When InAl3Sb3As (P1) is calculated with r²SCANh (remark: doubtful: it includes the strain energy of another functional's geometry), the energy of mixing from InAl3Sb4 and InAl3As4 in the Cm structure is 21.09 meV/atom.